DFT (LDA) run on trigonal PbSi₇C₈ [P3m1] finished: shear modulus (Hill average) = 158.2 GPa, Young's modulus (Hill average) = 377.7 GPa, elastic constant C11 = 440.1 GPa, elastic constant C12 = 107.7 GPa, elastic constant C13 = 61.98 GPa, elastic constant C33 = 509.0 GPa
MACE-MPA-0 (machine-learned potential) run on NbCrCN [P3m1] finished: shear modulus (Hill average) = 107.2 GPa, Young's modulus (Hill average) = 283.8 GPa, elastic constant C11 = 406.9 GPa, elastic constant C12 = 192.7 GPa, elastic constant C13 = 193.2 GPa, elastic constant C33 = 440.3 GPa
PET-OMat-S (machine-learned potential) run on rhombohedral indium gallium arsenide (In₄Ga₃As₇) [R3m] finished: shear modulus (Hill average) = 28.04 GPa, Young's modulus (Hill average) = 71.17 GPa, elastic constant C11 = 92.28 GPa, elastic constant C12 = 32.11 GPa, elastic constant C13 = 27.33 GPa, elastic constant C33 = 104.5 GPa
DFT (PBE) run on diamond cubic Si [Fd-3m] finished: shear modulus (Hill average) = 62.69 GPa, Young's modulus (Hill average) = 152.3 GPa, elastic constant C11 = 153.2 GPa, elastic constant C12 = 56.80 GPa, elastic constant C44 = 74.76 GPa; vs measured: shear modulus = 66.6 GPa (isotropic aggregate from single-crystal elastic data), Young's modulus = 170 GPa (single crystal, bulk value), C11 = 165.7 GPa (single crystal, 293 K, ultrasonic), C12 = 65 GPa (cubic, single crystal), C44 = 79.51 GPa (single crystal, 298 K, pure, ultrasonic)
DFT (PBEsol) run on trigonal ordered In₀.₅Al₀.₅N [P3m1] finished: shear modulus (Hill average) = 75.95 GPa, Young's modulus (Hill average) = 197.1 GPa, elastic constant C11 = 263.8 GPa, elastic constant C12 = 109.5 GPa, elastic constant C13 = 96.05 GPa
DFT (LDA) run on LiBiHf2O6 [Fm-3m] finished: shear modulus (Hill average) = 86.75 GPa, Young's modulus (Hill average) = 226.1 GPa, elastic constant C11 = 403.9 GPa, elastic constant C12 = 84.97 GPa, elastic constant C44 = 56.29 GPa
EAM (force field) run on AgCo2Ni [I4/mmm] finished: shear modulus (Hill average) = 41.60 GPa, Young's modulus (Hill average) = 114.0 GPa, elastic constant C11 = 171.2 GPa, elastic constant C12 = 138.7 GPa, elastic constant C13 = 130.2 GPa, elastic constant C33 = 182.1 GPa
DFT (PBEsol) run on cubic intermetallic NaIn₃ [Pm-3m] finished: shear modulus (Hill average) = 13.93 GPa, Young's modulus (Hill average) = 36.85 GPa, elastic constant C11 = 50.24 GPa, elastic constant C12 = 26.81 GPa, elastic constant C44 = 15.63 GPa, Poisson's ratio (Hill average) = 0.323
PET-OMat-S (machine-learned potential) run on Cu2CoSiTe4 [I-42m] (remark: not the ground state) finished: shear modulus (Hill average) = 17.75 GPa, Young's modulus (Hill average) = 47.54 GPa, elastic constant C11 = 64.15 GPa, elastic constant C12 = 42.32 GPa, elastic constant C13 = 41.07 GPa, elastic constant C33 = 66.07 GPa
PET-OMat-S (machine-learned potential) run on Ti3Co3SiGe2 [P-62m] finished: shear modulus (Hill average) = 83.63 GPa, Young's modulus (Hill average) = 215.2 GPa, elastic constant C11 = 264.9 GPa, elastic constant C12 = 107.2 GPa, elastic constant C13 = 129.1 GPa, elastic constant C33 = 253.9 GPa
PET-MAD-S 1.6 (machine-learned potential) run on trigonal Hf₂NbC₂N [P3m1] finished: shear modulus (Hill average) = 159.5 GPa, Young's modulus (Hill average) = 391.7 GPa, elastic constant C11 = 450.5 GPa, elastic constant C12 = 125.0 GPa, elastic constant C13 = 147.0 GPa, elastic constant C33 = 418.4 GPa
MACE-MPA-0 (machine-learned potential) run on trigonal In₂AlP₂As [P3m1] finished: shear modulus (Hill average) = 29.14 GPa, Young's modulus (Hill average) = 77.05 GPa, elastic constant C11 = 121.0 GPa, elastic constant C12 = 53.60 GPa, elastic constant C13 = 42.68 GPa, elastic constant C33 = 129.4 GPa
rigid-ion Morse (force field) run on monoclinic SnGe₂O₆ [C2] finished: shear modulus (Hill average) = 13.58 GPa, Young's modulus (Hill average) = 27.85 GPa, Poisson's ratio (Hill average) = 0.025, longitudinal speed of sound in a polycrystal = 2.759 km/s, transverse speed of sound in a polycrystal = 1.926 km/s, elastic Debye temperature = 237.1 K
MACE-MPA-0 (machine-learned potential) run on PtCo3SiGe3 [Pm] finished: shear modulus (Hill average) = 72.29 GPa, Young's modulus (Hill average) = 188.4 GPa
DFT (PBE) run on rhombohedral yttrium orthoaluminate (YAlO₃) [R32] finished: shear modulus (Hill average) = 73.45 GPa, Young's modulus (Hill average) = 192.8 GPa, elastic constant C11 = 302.5 GPa, elastic constant C12 = 145.2 GPa, elastic constant C13 = 111.7 GPa
PET-OMat-S (machine-learned potential) run on trigonal ordered Cd₀.₅Hg₀.₅CuS₂ [P3m1] finished: shear modulus (Hill average) = 14.93 GPa, Young's modulus (Hill average) = 41.43 GPa, elastic constant C11 = 79.47 GPa, elastic constant C12 = 49.98 GPa, elastic constant C13 = 45.89 GPa, elastic constant C33 = 117.4 GPa
DFT (PBE) run on CuAu-ordered In₀.₅Ga₀.₅Sb (remark: doubtful: the k-mesh, or the interpolation on it, may be too coarse) finished: shear modulus (Hill average) = 17.72 GPa, Young's modulus (Hill average) = 46.35 GPa, Poisson's ratio (Hill average) = 0.308, Vickers hardness (empirical estimate) = 2.675 GPa, longitudinal speed of sound in a polycrystal = 3.456 km/s, transverse speed of sound in a polycrystal = 1.820 km/s
rev-vdW-DF2 run on hexagonal GePbC₂ [P-6m2] (remark: doubtful) finished: shear modulus (Hill average) = 32.23 GPa, Young's modulus (Hill average) = 82.00 GPa, elastic constant C11 = 268.6 GPa, elastic constant C12 = 128.9 GPa, elastic constant C13 = 11.48 GPa, elastic constant C33 = 24.65 GPa
PET-OMAD-S (machine-learned potential) run on cubic lithium germanide (Li₃Ge) [Fm-3m] finished: shear modulus (Hill average) = 21.65 GPa, Young's modulus (Hill average) = 53.44 GPa, elastic constant C11 = 44.60 GPa, elastic constant C12 = 27.96 GPa, elastic constant C44 = 40.17 GPa, Poisson's ratio (Hill average) = 0.234
PET-OMat-S (machine-learned potential) run on tetragonal strontium hafnium lead oxide (Sr₂HfPbO₆) [P4/mmm], at 6 GPa finished: shear modulus (Hill average) = 81.61 GPa, Young's modulus (Hill average) = 209.8 GPa, elastic constant C11 = 268.6 GPa, elastic constant C12 = 139.4 GPa, elastic constant C13 = 82.54 GPa, elastic constant C33 = 320.9 GPa
MACE-MPA-0 (machine-learned potential) run on tetragonal strontium tin niobium oxide (Sr₂SnNbO₆) [P4/mmm] finished: shear modulus (Hill average) = 72.06 GPa, Young's modulus (Hill average) = 182.9 GPa, elastic constant C11 = 227.7 GPa, elastic constant C12 = 106.4 GPa, elastic constant C13 = 65.14 GPa, elastic constant C33 = 259.8 GPa
DFT (PBE) run on cubic cesium tin bromide finished: shear modulus (Hill average) = 8.61 GPa, Young's modulus (Hill average) = 22.51 GPa, elastic constant C11 = 43.46 GPa, elastic constant C12 = 7.49 GPa, elastic constant C44 = 4.99 GPa
PET-OMAD-S (machine-learned potential) run on tetragonal Pb₂CGe [P-4m2] finished: shear modulus (Hill average) = 17.48 GPa, Young's modulus (Hill average) = 47.55 GPa, elastic constant C11 = 80.12 GPa, elastic constant C12 = 43.81 GPa, elastic constant C13 = 48.33 GPa, elastic constant C33 = 70.56 GPa
CHGNet 0.3.0 (machine-learned potential) run on cubic rubidium sulfide finished: shear modulus (Hill average) = 4.47 GPa, Young's modulus (Hill average) = 12.09 GPa, elastic constant C11 = 24.46 GPa, elastic constant C12 = 8.28 GPa, elastic constant C44 = 2.94 GPa, Poisson's ratio (Hill average) = 0.353
r2SCAN+rVV10 run on rock-salt CdS [Fm-3m] finished: shear modulus (Hill average) = 40.08 GPa, Young's modulus (Hill average) = 104.1 GPa, elastic constant C11 = 146.9 GPa, elastic constant C12 = 55.74 GPa, elastic constant C44 = 36.77 GPa; vs measured: CdS (P63mc): Young's modulus = 45 GPa; CdS (hexagonal, P63mc): shear modulus = 15 GPa (293 K, polycrystal average from single-crystal data)
SevenNet-0 (machine-learned potential) run on monoclinic intermetallic PdCu₅Sn₂ [Pm] finished: shear modulus (Hill average) = 19.86 GPa, Young's modulus (Hill average) = 56.43 GPa, Poisson's ratio (Hill average) = 0.421, longitudinal speed of sound in a polycrystal = 3.956 km/s, transverse speed of sound in a polycrystal = 1.464 km/s, elastic Debye temperature = 201.4 K
DFT (PBEsol) run on BaSrZr2O6 [Fm-3m] finished: shear modulus (Hill average) = 97.03 GPa, Young's modulus (Hill average) = 243.1 GPa, elastic constant C11 = 332.2 GPa, elastic constant C12 = 79.63 GPa, elastic constant C44 = 81.26 GPa
PET-OMat-S (machine-learned potential) run on trigonal ordered Cd₀.₅Hg₀.₅Se₀.₅Te₀.₅ [P3m1] finished: shear modulus (Hill average) = 13.90 GPa, Young's modulus (Hill average) = 37.08 GPa, elastic constant C11 = 57.69 GPa, elastic constant C12 = 31.23 GPa, elastic constant C13 = 23.12 GPa, elastic constant C33 = 63.86 GPa
PET-OMat-S (machine-learned potential) run on orthorhombic strontium mercury phosphide (Sr₂HgP₂) [Ibam] finished: shear modulus (Hill average) = 18.68 GPa, Young's modulus (Hill average) = 49.31 GPa
DFT (PBE) run on zinc-blende cadmium oxide finished: shear modulus (Hill average) = 18.40 GPa, Young's modulus (Hill average) = 51.81 GPa, elastic constant C11 = 104.5 GPa, elastic constant C12 = 88.13 GPa, elastic constant C44 = 31.42 GPa, Poisson's ratio (Hill average) = 0.408
PET-OMat-S (machine-learned potential) run on trigonal intermetallic CoCuAl [P3m1] finished: shear modulus (Hill average) = 52.29 GPa, Young's modulus (Hill average) = 138.7 GPa, elastic constant C11 = 210.6 GPa, elastic constant C12 = 100.2 GPa, elastic constant C13 = 78.81 GPa, elastic constant C33 = 260.8 GPa
PET-OMat-S (machine-learned potential) run on cubic intermetallic LiPdIn₂ [Fm-3m] finished: shear modulus (Hill average) = 24.95 GPa, Young's modulus (Hill average) = 66.54 GPa, elastic constant C11 = 79.21 GPa, elastic constant C12 = 60.39 GPa, elastic constant C44 = 46.76 GPa, Poisson's ratio (Hill average) = 0.334